Calculated properties

Formula; Space group; Functional; Density [g/cm³]; Energy above competing phases [meV/atom]; Cohesive energy [eV/atom]
CsZn4P3; P4/mmm; r2SCAN meta-GGA; 4.72; -46; 2.51
LiZnPO4; Pnma; r2SCAN meta-GGA; 3.95; 23; 4.85